| Crystal | Case | Theory | Remark | Result |
|---|---|---|---|---|
| bare (0001) face of ruthenium | dicarbonyl(cyclopentadienyl)cobalt adsorbed on a full inhibitor layer of bis(dimethylamino)dimethylsilane (bound by SiMe2(NMe2)2 → SiC6H17N2* + ½ H2; 1.9 per nm²), less one molecule per cell,, simulation cell cross-section 1.57 nm² | transition-state theory on optB88-vdW//r2SCAN+rVV10 | not checked against measurements; with estimated vibrations | k$_B$ T² d ln k$_{des}$/dT for molecular desorption at 250 °C 2.86 eV; lg(k$_{des}$/s⁻¹), molecular desorption, T = 150 °C -15.5; lg(k$_{des}$/s⁻¹), molecular desorption, T = 250 °C -8.9; lg(k$_{des}$/s⁻¹), molecular desorption, T = 350 °C -4.5 |
| a-Al$_2$O$_3$ with a surface OH coverage of 7.2 per nm² | tetrakis(ethylmethylamido)hafnium adsorbed, simulation cell cross-section 2.22 nm² | transition-state theory on rev-vdW-DF2//r2SCAN+rVV10 | not checked against measurements; includes a surface proton's move; one patch of a glass that a learned potential made; the slab has a lower form | k$_B$ T² d ln k$_{des}$/dT for molecular desorption at 250 °C 1.21 eV; lg(k$_{des}$/s⁻¹), molecular desorption, T = 150 °C 8.0; lg(k$_{des}$/s⁻¹), molecular desorption, T = 250 °C 10.7; lg(k$_{des}$/s⁻¹), molecular desorption, T = 350 °C 12.6 |
| β-Si3N4(0001) with 6.0 OH and 6.0 NH per nm² | bis(acetylacetonato)dicarbonylruthenium adsorbed, 1.50 nm² cell | transition-state theory on optB88-vdW//r2SCAN+rVV10 | not checked against measurements; the slab has a lower form | k$_B$ T² d ln k$_{des}$/dT for molecular desorption at 250 °C 0.97 eV; lg(k$_{des}$/s⁻¹), molecular desorption, T = 150 °C 8.0; lg(k$_{des}$/s⁻¹), molecular desorption, T = 250 °C 10.3; lg(k$_{des}$/s⁻¹), molecular desorption, T = 350 °C 11.7; lg(k$_{des}$/s⁻¹), molecular desorption, T = 450 °C 12.8 |
| bare (110) face of tungsten | 1,3-dimethylimidazol-2-ylidene adsorbed, simulation cell cross-section 1.13 nm² | transition-state theory on rev-vdW-DF2//r2SCAN+rVV10 | this method missed its lab check on desorption | k$_B$ T² d ln k$_{des}$/dT for molecular desorption at 250 °C 3.60 eV; lg(k$_{des}$/s⁻¹), molecular desorption, T = 150 °C -23.5; lg(k$_{des}$/s⁻¹), molecular desorption, T = 250 °C -15.3; lg(k$_{des}$/s⁻¹), molecular desorption, T = 350 °C -9.8; lg(k$_{des}$/s⁻¹), molecular desorption, T = 450 °C -5.8 |